Calculated properties

1. the gas-phase dissociative ionization e⁻ + GaFCl → GaCl + F⁺ + 2 e⁻: r2SCAN-D4//ωB97X-D3(BJ) (remark: not checked against measurements) 0 K thermochemical limit for the reaction 20.80 eV
2. amorphous In-Zn-O with In:Zn = 5:1, O atom (bonded to 4 In; 2.77 Å from the defect) at interstitial H (charge +1; as a hydroxyl; nearest metals In at 2.5 Å, In at 2.7 Å, In at 2.8 Å, In at 2.8 Å and In at 2.9 Å): HSE06 on r2SCAN geometries (remark: such values missed their lab check; a learned potential made the glass) electric quadrupole coupling constant C_Q of the O-17 nucleus -2.20 MHz
3. clean Ru(0001), trichloro(cyclopentadienyl)hafnium adsorbed on a full inhibitor layer of acetylacetone (enol) (bound by Hacac → C5H7O2* + ½ H2; 2.5 per nm²), 1.57 nm² supercell: optB88-vdW//r2SCAN+rVV10 (remark: not checked against measurements) non-dissociative adsorption energy (negative if bound) -0.86 eV
4. dimerized Si(100)-(2×1) slab with one Si–NH₂ and one Si–H bond per dimer (all Si–NH₂ on the same side of the row), band of the N-H stretch of NH bonded to Hf and Si (one mode per cell) at the reacting site after the step N-H* + HfCl4 → N-HfCl3* + HCl, cell area 1.2 nm²: rev-vdW-DF2 (remark: the product may have lower forms) band position (harmonic approximation) 3314 cm⁻¹
5. amorphous Al2SiO5, one triplet O2 molecule, at one cell's bottleneck, in a ring of 3 Al, 4 Si and 7 O atoms, centred 1.56 Å from the nearest atom of the undisturbed glass, closest contact O to O 2.28 Å: rev-vdW-DF2 on r2SCAN+rVV10 geometries (remark: not checked against measurements; a learned potential made the glass; bonds of the glass change; the search can miss sites where the gas takes an electron or reacts; counted from a lower form of the glass) activation energy for diffusion, from the most stable site to the top of the easiest path through the glass 2.33 eV
6. gaseous GaCl(AsH3), name: (arsine)chlorogallium: binary-encounter-Bethe (BEB) theory on Hartree-Fock orbitals with an ωB97M-V threshold (remark: not checked against measurements) maximum of the total ionization cross section σ_ion(E) for electron collisions 11.8 Å², electron energy at which the ionization cross section peaks 62 eV
7. InGaZnO4 [P2/m], Hf on In's site next to Mg on Zn's site, Ga and Zn ordered in rows, charge +1, on the In site with 6 O at 2.17 to 2.23 Å, atom: Hf with 7 O at 2.07 to 2.33 Å, part of the defect: HSE06 ΔSCF on r2SCAN geometries (remark: such values missed their lab check, which had only other elements; the frozen core may make Hf's shifts 10 to 20% too large) Hf 4f core-level binding energy shift relative to substitutional Hf on the Ga site in charge state +1 0.36 eV
8. gaseous SiEt2, name: diethylsilicon: ωB97X-D3(BJ) Hirshfeld charge on Si 0.20 e, Hirshfeld charge q(Et) of each ethyl ligand -0.10 e